normal Si-N bond near the interface of a nitrided SiO<sub>2</sub> layer on the polar faces of 4H-SiC, 1.2 Å into the 4H-SiC from interface 2, the C face, (000-1), of 4H-SiC against nitrided SiO2, total charge 0, reaction: among the atoms of Si-N + H2O, a step that breaks O-H and forms N-H and Si-O by r²SCAN (remark: one path at one site in one model; not checked against measurements) => energy of the initial state relative to the neutral site alone and H2O in the gas 0.92 eV, energy of the final state relative to the neutral site alone and H2O in the gas 1.06 eV